DFT results

RuAuF7 (space group P-1) | r2SCAN+rVV10 | layer exfoliation energy: 12.7 meV/Å^2
WZrNiN4 (space group P4122), without spin polarization | r²SCAN | density ρ: 8.09 g/cc | E_coh per atom: 5.96 eV/atom | total DOS at the Fermi energy: 0.66 per eV per atom
RuW2C (space group P-6m2) | r²SCAN | E_form: 0.0 eV/atom
GaInS (space group P3m1) | r2SCAN+rVV10 | E_form: -0.4 eV/atom
CoTa2HfB3 (space group Cmcm), (0 0 1) surface | r²SCAN | specific surface energy: 3.0 J/m2
AlFeTi (space group I4mm) | r²SCAN | shear modulus of elasticity: 72 GPa | Young's modulus: 182 GPa
ThMnSiN (space group P4/nmm), (103) surface | r²SCAN | specific surface energy: 1.2 J/m2
NiMg5CuLiO8 (space group Immm) | r2SCAN+U | density ρ: 4.32 g/cc | signed distance to the hull of all other phases (positive above): 5 meV per atom